Computed values

interstitial O impurity at a Σ17 asymmetric high-angle grain boundary in bcc Mo (61.9°, (1 5̄ 5)/(7̄ 1̄ 1)) (position 38 in the MLIP stability order of 60 sites (most stable = 1), coverage of 0.71 solute atoms per nm²) was studied in LAK + Landauer transport (remark: the same calculation in r2SCAN missed its lab check on pure metals' clean boundaries; may depend on the cell's size), where its solute contribution to the specific grain boundary resistance equals 0.041 fΩ m², its Sharvin-corrected specific resistance equals 1.07 fΩ m², its average probability that an electron coming from the (1 5̄ 5) grain is reflected equals 54.0 %, its average probability that an electron coming from the (7̄ 1̄ 1) grain is reflected equals 56.7 % and its areal Landauer conductance equals 0.5196 ×10¹⁵ S/m².
B at the Σ5 (310)[001] symmetric tilt grain boundary in fcc Rh (interstitial, 1.09 solute atoms per nm²) was studied in LAK + Landauer transport (remark: the same calculation in r2SCAN missed its lab check on pure metals' clean boundaries; may not be converged), where its solute contribution to the specific grain boundary resistance equals 0.008 fΩ m², its Sharvin-corrected specific resistance equals 0.511 fΩ m², its mean probability of electron backscattering at the interface equals 54.9 % and its areal Landauer conductance equals 1.074 ×10¹⁵ S/m².
Within LAK + Landauer transport, interstitial O at the asymmetric 70° grain boundary (10 -6 -4 1)/(8 -6 -2 -9) in hcp Ru (site ranked 100 of 137 from the most stable by a learned potential, 0.99 solute atoms per nm²) (remark: the same calculation in r2SCAN missed its lab check on pure metals' clean boundaries) is found to have a solute contribution to the specific grain boundary resistance of 0.068 fΩ m², a Sharvin-corrected specific resistance of 0.833 fΩ m², an average probability that an electron coming from the (10 6̄ 4̄ 1) grain is reflected of 54.1 %, an average probability that an electron coming from the (8 6̄ 2̄ 9̄) grain is reflected of 59.6 % and an areal Landauer conductance of 0.6822 ×10¹⁵ S/m².
Within r2SCAN + Landauer transport, O segregated to the Σ11 (113)[11̄0] symmetric tilt GB in face-centred cubic Cu (interstitial, 3.14 solute atoms/nm²) (remark: this method missed its lab check on pure metals' clean boundaries; may not be converged) is found to have a solute contribution to the specific grain boundary resistance of 0.298 fΩ m², a Sharvin-corrected specific resistance of 0.363 fΩ m², a mean probability of electron backscattering at the interface of 29.2 % and an areal Landauer conductance of 0.8025 ×10¹⁵ S/m².
substitutional Mg on the Al site at the Σ5(310)[001] symmetric tilt grain boundary of CsCl-type NiAl (1.29 at/nm² of solute) was studied in LAK + Landauer transport (remark: the same calculation in r2SCAN missed its lab check on pure metals' clean boundaries; may not be converged), where its solute contribution to the specific grain boundary resistance equals -0.006 fΩ m², its Sharvin-corrected specific resistance equals 0.589 fΩ m², its mean probability of electron backscattering at the interface equals 37.0 % and its areal Landauer conductance equals 0.6285 ×10¹⁵ S/m².
B at the Σ = 9 (221)[11̄0] symmetric tilt grain boundary in fcc Ir (interstitial, 1.13 solute atoms/nm²) was studied in LAK + Landauer transport (remark: the same calculation in r2SCAN missed its lab check on pure metals' clean boundaries; may not be converged), where its solute contribution to the specific grain boundary resistance equals 0.020 fΩ m², its Sharvin-corrected specific resistance equals 0.694 fΩ m², its mean probability of electron backscattering at the interface equals 57.2 % and its areal Landauer conductance equals 0.8241 ×10¹⁵ S/m².
Mo substituting for Si at the Σ11 (113)[11̄0] symmetric tilt grain boundary in fluorite CoSi₂ (2.13 at/nm² of solute) was studied in LAK + Landauer transport (remark: the same calculation in r2SCAN missed its lab check on pure metals' clean boundaries; may not be converged), where its solute contribution to the specific grain boundary resistance equals 2.27 fΩ m², its Sharvin-corrected specific resistance equals 4.34 fΩ m², its mean probability of electron backscattering at the interface equals 77.5 % and its areal Landauer conductance equals 0.1788 ×10¹⁵ S/m².
Cu at the Σ = 9 (221)[11̄0] symmetric tilt grain boundary in fcc Al (interstitial, 1.04 solute atoms/nm²) was studied in LAK + Landauer transport (remark: the same calculation in r2SCAN missed its lab check on pure metals' clean boundaries; may not be converged), where its solute contribution to the specific grain boundary resistance equals 0.016 fΩ m², its Sharvin-corrected specific resistance equals 0.410 fΩ m², its mean probability of electron backscattering at the interface equals 35.7 % and its areal Landauer conductance equals 0.8699 ×10¹⁵ S/m².
W substituted for Ti at the (113) twin boundary in TiSi₂ (C54 structure) (1.4 solute atoms per nm², axes named a < b < c) was studied in LAK + Landauer transport (remark: the same calculation in r2SCAN missed its lab check on pure metals' clean boundaries; the solute hardly binds there; the solute's site lies off the boundary plane; may not be converged), where its solute contribution to the specific grain boundary resistance equals 0.24 fΩ m², its Sharvin-corrected specific resistance equals 1.90 fΩ m², its mean probability of electron backscattering at the interface equals 53.5 % and its areal Landauer conductance equals 0.2810 ×10¹⁵ S/m².
P segregated to the Σ3 (111)[11̄0] symmetric tilt GB in body-centred cubic W (interstitial, 5.75 solute atoms/nm²) was studied in LAK + Landauer transport (remark: the same calculation in r2SCAN missed its lab check on pure metals' clean boundaries; the solute changed the boundary's structure; the functionals differ widely on the added resistance; may not be converged), where its solute contribution to the specific grain boundary resistance equals 0.25 fΩ m², its Sharvin-corrected specific resistance equals 1.93 fΩ m², its mean probability of electron backscattering at the interface equals 58.7 % and its areal Landauer conductance equals 0.3044 ×10¹⁵ S/m².
interstitial C at the Σ3 (112)[1-10] symmetric tilt grain boundary in CsCl-type RuAl (1.15 solute atoms per nm²) was studied in PBEsol + Landauer transport (remark: the same calculation in r2SCAN missed its lab check on pure metals' clean boundaries), where its solute contribution to the specific grain boundary resistance equals 0.066 fΩ m², its Sharvin-corrected specific resistance equals 0.687 fΩ m², its mean probability of electron backscattering at the interface equals 48.4 % and its areal Landauer conductance equals 0.7042 ×10¹⁵ S/m².
Within r2SCAN + Landauer transport, Ti substituting for Cu at the (112)[1-10] symmetric tilt grain boundary in θ-CuAl2 (1.21 solute atoms per nm²) (remark: this method missed its lab check on pure metals' clean boundaries; may include another fault beside the boundary; a lower structure may exist; may not be converged) is found to have a solute contribution to the specific grain boundary resistance of 0.205 fΩ m², a Sharvin-corrected specific resistance of 0.793 fΩ m², a mean probability of electron backscattering at the interface of 44.1 % and an areal Landauer conductance of 0.5562 ×10¹⁵ S/m².